At the GGA-PBEsol level, the chromium molybdenum iron silicide Cr2MoFe6Si3 in Immm, orthorhombic (remark: doubtful: the cell and its end members may not have kept one structure) shows an energy of mixing from CrFe2Si and MoFe2Si in the Fm-3m structure of 4.119 meV/atom.